Calculated properties

* tetragonal AgAl5Se8 (P-42m, #111): r2SCAN+rVV10, with faces that a learned potential relaxed and DFT didn't 5 nm particle formation energy from slabs optimized with a machine learning potential rather than DFT -0.790 eV/atom
* monoclinic Bi7O5F11 (C2, #5): r2SCAN, with faces that a learned potential relaxed and DFT didn't 5 nm particle formation energy from slabs optimized with a machine learning potential rather than DFT -2.133 eV/atom
* cubic La3BiO6 (I2_13, #199): r2SCAN, with faces that a learned potential relaxed and DFT didn't 5 nm particle formation energy from slabs optimized with a machine learning potential rather than DFT -2.930 eV/atom
* RbCdCl3 (Pnma): r2SCAN+rVV10, with faces that a learned potential relaxed and DFT didn't 5 nm particle formation energy from slabs optimized with a machine learning potential rather than DFT -1.766 eV/atom
* EuGaSn (P63/mmc): r2SCAN, with faces that a learned potential relaxed and DFT didn't 5 nm particle formation energy from slabs optimized with a machine learning potential rather than DFT -0.500 eV/atom
* orthorhombic HfTaAs (Pnma, #62): r2SCAN, with faces that a learned potential relaxed and DFT didn't 5 nm particle formation energy from slabs optimized with a machine learning potential rather than DFT -0.483 eV/atom
* tetragonal Sr5Au2O8 (I4/mmm, #139): r2SCAN, with faces that a learned potential relaxed and DFT didn't 5 nm particle formation energy from slabs optimized with a machine learning potential rather than DFT -2.068 eV/atom
* stannite Cu2HgGeTe4 (I-42m, #121): r2SCAN+rVV10, with faces that a learned potential relaxed and DFT didn't 5 nm particle formation energy from slabs optimized with a machine learning potential rather than DFT -0.018 eV/atom
* triclinic MgMnB2O5 (P-1, #2): r2SCAN, with faces that a learned potential relaxed and DFT didn't 5 nm particle formation energy from slabs optimized with a machine learning potential rather than DFT -2.516 eV/atom
* orthorhombic ScGeSi (Cmcm, #63): r2SCAN+rVV10, with faces that a learned potential relaxed and DFT didn't 5 nm particle formation energy from slabs optimized with a machine learning potential rather than DFT -0.391 eV/atom
* Y4IrTe3 (Cmmm): r2SCAN+rVV10, with faces that a learned potential relaxed and DFT didn't 5 nm particle formation energy from slabs optimized with a machine learning potential rather than DFT -1.216 eV/atom
* orthorhombic ZrSnTe4 (Cmc2_1, #36): r2SCAN+rVV10, with faces that a learned potential relaxed and DFT didn't 5 nm particle formation energy from slabs optimized with a machine learning potential rather than DFT -0.541 eV/atom
* monoclinic VSiO3 (C2/c, #15), face: (1 0 1): r2SCAN+U, with faces that a learned potential relaxed and DFT didn't 5 nm particle formation energy from slabs optimized with a machine learning potential rather than DFT -2.611 eV/atom
* monoclinic CsGaS3 (P2_1/c, #14): r2SCAN+rVV10, with faces that a learned potential relaxed and DFT didn't 5 nm particle formation energy from slabs optimized with a machine learning potential rather than DFT -0.948 eV/atom
* Ni5ZrO4(BO3)2 (Pnma): r2SCAN, with faces that a learned potential relaxed and DFT didn't 5 nm particle formation energy from slabs optimized with a machine learning potential rather than DFT -1.861 eV/atom
* perovskite CeScO3: r2SCAN, with faces that a learned potential relaxed and DFT didn't 5 nm particle formation energy from slabs optimized with a machine learning potential rather than DFT -3.628 eV/atom
* Na4ZrS4 (P42/nmc), face: (0 0 1): r2SCAN+rVV10, with faces that a learned potential relaxed and DFT didn't 5 nm particle formation energy from slabs optimized with a machine learning potential rather than DFT -1.404 eV/atom
* monoclinic FeAlTiO5 (Cm, #8): r2SCAN+U, with faces that a learned potential relaxed and DFT didn't 5 nm particle formation energy from slabs optimized with a machine learning potential rather than DFT -2.665 eV/atom
* hexagonal Zr2CBi (P6_3/mmc, #194): r2SCAN, with faces that a learned potential relaxed and DFT didn't 5 nm particle formation energy from slabs optimized with a machine learning potential rather than DFT -0.525 eV/atom
* orthorhombic Sc5Hf5Si6 (Amm2, #38): r2SCAN, with faces that a learned potential relaxed and DFT didn't 5 nm particle formation energy from slabs optimized with a machine learning potential rather than DFT -0.491 eV/atom
* monazite SmPO4: r2SCAN, with faces that a learned potential relaxed and DFT didn't 5 nm particle formation energy from slabs optimized with a machine learning potential rather than DFT -3.182 eV/atom
* monoclinic Sc3TeSe (P2_1/m, #11): r2SCAN, with faces that a learned potential relaxed and DFT didn't 5 nm particle formation energy from slabs optimized with a machine learning potential rather than DFT -1.027 eV/atom
* KBaAsO4 (Pnma), face: (0 1 1): r2SCAN, with faces that a learned potential relaxed and DFT didn't 5 nm particle formation energy from slabs optimized with a machine learning potential rather than DFT -2.213 eV/atom
* trigonal CaRe2O8 (P-3m1, #164), face: (0 0 1): r2SCAN, with faces that a learned potential relaxed and DFT didn't 5 nm particle formation energy from slabs optimized with a machine learning potential rather than DFT -2.113 eV/atom
* tetragonal Y3Si6N11 (P4bm, #100): r2SCAN, with faces that a learned potential relaxed and DFT didn't 5 nm particle formation energy from slabs optimized with a machine learning potential rather than DFT -1.312 eV/atom
* yavapaiite-type BaGe(PO4)2 (C2/m, #12): r2SCAN+rVV10, with faces that a learned potential relaxed and DFT didn't 5 nm particle formation energy from slabs optimized with a machine learning potential rather than DFT -2.517 eV/atom
* monoclinic Mn2O(BO3) (P2_1/c, #14): r2SCAN+U, with faces that a learned potential relaxed and DFT didn't 5 nm particle formation energy from slabs optimized with a machine learning potential rather than DFT -2.221 eV/atom
* Ag3Hg2In3Te8 (P-4): r2SCAN+rVV10, with faces that a learned potential relaxed and DFT didn't 5 nm particle formation energy from slabs optimized with a machine learning potential rather than DFT -0.181 eV/atom
* B20 CoGe: r2SCAN, with faces that a learned potential relaxed and DFT didn't 5 nm particle formation energy from slabs optimized with a machine learning potential rather than DFT 0.141 eV/atom
* tetragonal Ba2CuO4 (I4/mmm, #139): r2SCAN, with faces that a learned potential relaxed and DFT didn't 5 nm particle formation energy from slabs optimized with a machine learning potential rather than DFT -1.846 eV/atom
* orthorhombic Nd5Tl2Te2 (Cmce, #64): r2SCAN+rVV10, with faces that a learned potential relaxed and DFT didn't 5 nm particle formation energy from slabs optimized with a machine learning potential rather than DFT -0.806 eV/atom